compound	symmetry	method	remark	top zone-centre optical mode [cm^-1]
orthorhombic NbWPtCu	Pmm2	GGA-PBEsol	without LO-TO splitting	235